Simulation summary

| compound | symmetry | theory | result |
|---|---|---|---|
| BaSr$_7$MnTi$_7$O$_{24}$ | R3m, no. 160 | r²SCAN+U | mean phonon frequency (Ba) 131 cm-1; mean phonon frequency (Sr) 125 cm-1; mean phonon frequency (Mn) 322 cm-1; mean phonon frequency (Ti) 303 cm-1; mean phonon frequency (O) 390 cm-1 |
| Sc$_6$ReO$_{12}$ | R-3, no. 148 | r2SCAN | mean phonon frequency (Sc) 272 cm-1; mean phonon frequency (Re) 191 cm-1; mean phonon frequency (O) 435 cm-1 |
| monoclinic potassium chromium trifluoride | - | r²SCAN+U | mean phonon frequency (K) 115 cm-1; mean phonon frequency (Cr) 249 cm-1; mean phonon frequency (F) 240 cm-1 |
| BaTeF$_6$ | Fdd2, no. 43 | r2SCAN | mean phonon frequency (Ba) 99 cm-1; mean phonon frequency (Te) 189 cm-1; mean phonon frequency (F) 271 cm-1 |
| MgZn$_3$(CO$_3$)$_4$ | R-3, no. 148 | r2SCAN | mean phonon frequency (Mg) 312 cm-1; mean phonon frequency (Zn) 165 cm-1; mean phonon frequency (C) 1024 cm-1; mean phonon frequency (O) 543 cm-1 |
| NZP-type RbHf$_2$(PO$_4$)$_3$ | - | r2SCAN | mean phonon frequency (Rb) 73 cm-1; mean phonon frequency (Hf) 165 cm-1; mean phonon frequency (P) 662 cm-1; mean phonon frequency (O) 505 cm-1 |
| NaSr3NbO6 | R-3c | r2SCAN | mean phonon frequency (Na) 225 cm-1; mean phonon frequency (Sr) 142 cm-1; mean phonon frequency (Nb) 251 cm-1; mean phonon frequency (O) 372 cm-1 |
| ScCrS$_3$ | R-3, no. 148 | r2SCAN | mean phonon frequency (Sc) 210 cm-1; mean phonon frequency (Cr) 225 cm-1; mean phonon frequency (S) 250 cm-1 |
| Ba$_2$CuZn$_2$P$_3$ | P6$_3$/mmc, no. 194 | r2SCAN | mean phonon frequency (Ba) 91 cm-1; mean phonon frequency (Cu) 130 cm-1; mean phonon frequency (Zn) 127 cm-1; mean phonon frequency (P) 239 cm-1 |
| sanguite (potassium trichlorocuprate(II)) | P2$_1$/c, no. 14 | r²SCAN+rVV10 | mean phonon frequency (K) 107 cm-1; mean phonon frequency (Cu) 156 cm-1; mean phonon frequency (Cl) 165 cm-1 |
| Ag$_2$CdSnS$_4$ | Pm, no. 6 | r²SCAN+rVV10 | mean phonon frequency (Ag) 67 cm-1; mean phonon frequency (Cd) 96 cm-1; mean phonon frequency (Sn) 133 cm-1; mean phonon frequency (S) 240 cm-1 |
| La$_2$H$_4$S | R-3m, no. 166 | r2SCAN | mean phonon frequency (La) 126 cm-1; mean phonon frequency (H) 876 cm-1; mean phonon frequency (S) 213 cm-1 |
| Zn$_2$SnTe$_4$ | P-42m, no. 111 | r²SCAN+rVV10 | mean phonon frequency 117 cm-1; Debye temperature of the mean phonon frequency 224 K; widest phonon gap 8 cm-1; zero point energy 21.7 meV/atom; isochoric specific heat at 298 K 0.222 J/(g K) |
| ordered Ba$_{0.2}$Sr$_{0.8}$O | C2/m, no. 12 | r2SCAN | mean phonon frequency (Ba) 105 cm-1; mean phonon frequency (Sr) 140 cm-1; mean phonon frequency (O) 284 cm-1 |
| Eu(OH)Br | C2/m, no. 12 | r2SCAN | mean phonon frequency (Eu) 90 cm-1; mean phonon frequency (O) 358 cm-1; mean phonon frequency (H) 1564 cm-1; mean phonon frequency (Br) 89 cm-1 |
| Y$_2$ScN$_3$ | P-3m1, no. 164 | r2SCAN | mean phonon frequency (Y) 197 cm-1; mean phonon frequency (Sc) 239 cm-1; mean phonon frequency (N) 423 cm-1 |
| Th6Mn23-type Hf$_6$Co$_{23}$ | - | r2SCAN | mean phonon frequency (Hf) 107 cm-1; mean phonon frequency (Co) 215 cm-1 |
| SnTe | R3m | r²SCAN+rVV10 | mean phonon frequency (Sn) 74 cm-1; mean phonon frequency (Te) 84 cm-1 |
| Ba$_3$Pb$_2$Cl$_{10}$ | R-3m, no. 166 | r²SCAN+rVV10 | mean phonon frequency (Ba) 87 cm-1; mean phonon frequency (Pb) 51 cm-1; mean phonon frequency (Cl) 143 cm-1 |
| NiMnTeO$_6$ | P4$_2$nm, no. 102 | r²SCAN+U | mean phonon frequency (Ni) 248 cm-1; mean phonon frequency (Mn) 333 cm-1; mean phonon frequency (Te) 251 cm-1; mean phonon frequency (O) 478 cm-1 |
| GeOF2 | Pnna | r²SCAN+rVV10 | mean phonon frequency (Ge) 288 cm-1; mean phonon frequency (O) 507 cm-1; mean phonon frequency (F) 325 cm-1 |
| UH12C8O6 | P-1 | r²SCAN+rVV10 | mean phonon frequency (U) 139 cm-1; mean phonon frequency (H) 1673 cm-1; mean phonon frequency (C) 860 cm-1; mean phonon frequency (O) 472 cm-1 |
| LaPN$_2$ | C2/c, no. 15 | r2SCAN | mean phonon frequency (La) 124 cm-1; mean phonon frequency (P) 362 cm-1; mean phonon frequency (N) 468 cm-1 |
| CaSn2F6 | C2/c | r2SCAN | mean phonon frequency (Ca) 212 cm-1; mean phonon frequency (Sn) 124 cm-1; mean phonon frequency (F) 255 cm-1 |